DFT results

Calculations on orthorhombic RbTlCu2Br4 (#23) with r2SCAN+rVV10 yield an average electron effective mass of 2.70 mₑ.